First-principles data

AlB3PAs3 in Pm, point defect P_Al⁰, 32-atom cell; r2SCAN; average outward relaxation of the first-neighbor shell around the defect: 0.042 Å; maximum host-atom displacement: 0.309 Å
Cu2Ag2Al3 in P1; rev-vdW-DF2; near-Fermi-level density of states (DOS, window half-width ≈ 0.4 eV): 0.303 states/eV per atom
LaPt2Zn2 in I4/mmm, (100) surface, 8.0 Å film; PBEsol; E_surf: 1.3 J m⁻²
BaGd2PdO5(101) surface in P4/mbm, 6.5 Å film; r2SCAN; maximum site-projected spin moment: 6.924 μB